DFT results

## Ag2Sb (space group C2/c)
HISS results
N(E) within ~0.2 eV of EF: 0.360 states/eV per atom

## InAl2P2Sb (space group P3m1), +1.2% biaxial strain parallel to (0001)
DFT (PBEsol) results
N(E) within ~0.2 eV of EF: 0.129 states/eV per atom
strain energy per atom: 2.257 meV per atom
mean in-plane normal stress in the tension-positive convention: 1.293 GPa

## Ir2PdSi2 (space group P4/mbm), in the Co2PdSi2 lattice
GAM results
N(E) within ~0.2 eV of EF: 0.285 states/eV per atom

## Ga5N2PAs2 (space group R3m)
DFT (PBEsol) results
N(E) within ~0.2 eV of EF: 0.083 states/eV per atom